{"compound": "interstitial O2 in amorphous InGaZnO_x (In:Ga:Zn = 3:1:2)", "method": "HSE06", "remark": "a learned potential made the glass; not checked against measurements, and a related check on crystals missed", "SD of U over void-adjacent sites [eV]": 0.45}